Computed values

| Compound | System | Functional | Remark | Stable charge with the Fermi level at the VBM of β-Ga2O3 [e] | Stable charge with the Fermi level at the CBM of β-Ga2O3 [e] |
|---|---|---|---|---|---|
| O vacancy with 2 H atoms added near the interface between amorphous Al2O3 and β-Ga2O3(-201) | β-Ga2O3, 3.3 Å from interface 1 | HISS | one site in one model; shallow levels aren't counted; the passivant doesn't stay bonded at the defect; includes a wider rearrangement of the stack; its depth differs with its charge | 4 | 0.00 |